Crystal	Symmetry	Theory	Minimum optical phonon frequency at q = 0 [1/cm]	Maximum phonon frequency ω_max at the Gamma point (no NAC) [1/cm]
CaThIr	Cmcm, No. 63	r²SCAN+rVV10	20	192
Ba2Pt2H	P-6m2	DFT-r2SCAN	56	1618